First-principles data

At the r2SCAN+rVV10 level, a neutral tin-site vacancy in KAu4Sn2 (space group I4/mcm, #140) (28-atom host supercell, chemical potentials taken from the elemental phases) (remark: doubtful: it includes the strain energy of another functional's geometry) shows a formation energy of 1.57 eV.

At the PBE+D3(BJ) level, a 2D sheet of silicon diphosphide (space group Pbam, #55) (3L) shows a mean distance to the nearest neighbour of 2.259 Å, a height between the outermost atoms of 19.55 Å and a mean spacing of the layers of 6.930 Å.

According to PBE+D3, a (100)-oriented orthorhombic Ag3Sn surface (thickness t = 12.2 Å) has a calculated band gap of 0.00 eV. When bulk Ag3Sn (Pmmn) is measured, the band gap is 0 eV (a metal, no gap).

At the PBE level, bismuth replacing germanium in GeSi2O6 (space group C2, #5) (1 of 4 replaced) shows a lattice constant a of 9.077 Å, a lattice constant b of 4.975 Å, a lattice constant c of 5.640 Å, a mean distance from the doped site to its 4 nearest neighbours of 2.108 Å and a change in volume per atom of 3.804 %.

According to PBE, a (010)-oriented CoPdAs surface (space group Pnma, #62) (thickness t = 3.7 Å) has a surface energy of 1.32 J/m².

At the r²SCAN level, the (010) surface of PtNiSi2 (space group Pmn21) (5.4 Å film) shows a surface energy of 1.92 J/m².

According to r²SCAN, tin replacing silicon in C54 titanium disilicide (6.25% Sn-doped, under -3% (010) epitaxial strain) has a density of states within about 0.4 eV of the Fermi level of 0.322 states/eV per atom.

According to PBEsol, a (11-20)-oriented SnSi3 surface (space group P3m1, #156) (8.1 Å thick hydrogen-passivated film) (remark: doubtful: it includes the strain energy of another functional's geometry) has a surface energy relative to the bulk and H2 molecules of 0.136 J/m².

At the PBEsol level, neutral molybdenum on the arsenic site in MoGaAs (space group Fmm2, #42) (biaxial ε∥ = +0.8% on (110), 27 atoms/cell) shows a density of states within about 0.4 eV of the Fermi level of 0.414 states/eV per atom.

According to r2SCAN+rVV10, Ga substituting for Ta in Ta3SiC4 (space group P-43m) (16.7% Ga) (remark: doubtful: the average over energy may be far from the value at the Fermi level itself, and can even change the other way) has a density of states within about 0.4 eV of the Fermi level of 0.438 states/eV per atom.

According to LDA, a (010)-oriented IrPd3 surface (space group P2_1/m, #11) (thickness t = 7.7 Å) has a density of states within about 0.2 eV of the Fermi level of 1.643 states/eV per atom.

At the PBEsol level, a (11-20)-oriented NiCuAl3 surface (space group P3m1, #156) (thickness t = 8.1 Å) shows a work function of 4.70 eV.

At the PET-OMat-S (machine-learned potential) level, a 2D sheet of Sn2Ge2S4TeSe3 shows a formation energy of -0.18 eV per atom.

According to r²SCAN, a (100)-oriented In4GaSb5 surface (space group Imm2, #44) (thickness t = 4.6 Å) has an electron affinity of 3.71 eV.

According to PBEsol, a (100)-oriented potassium sulfhydrate surface (space group P2_1/m, #11) (thickness t = 8.4 Å) has an electron affinity of 1.44 eV.

According to LDA, neutral germanium on the tellurium site (next to 6 Sb) in GeSb2STe3 (space group R3m, #160) (28-atom host supercell, chemical potentials taken from the elemental phases) has a formation energy of 1.17 eV.